formula & space group & theory & volume [Å³/atom] \\
\hline
MgCdSeS & P1 & r2SCAN & 25 \\